Crystal & Case & Theory & Remark & Mean length of the stretching bonds [Å] \\
\hline
a-SiO2 terminated by OH at an areal density of 4.1 nm⁻² & band of the O-H stretch of OH bonded to Hf (one mode per cell) at the reacting site after the step (O)2HfCl2* + H2O → (O)2HfCl(OH)* + HCl (earlier: HfCl4 binds at O-H and loses Cl as HCl, then the grafted group loses Cl as HCl to another O-H), lateral cell size 1.5 nm² & HSE06-D3(BJ) & one small patch, and a learned potential made the glass; the product may have lower forms & 0.955 \\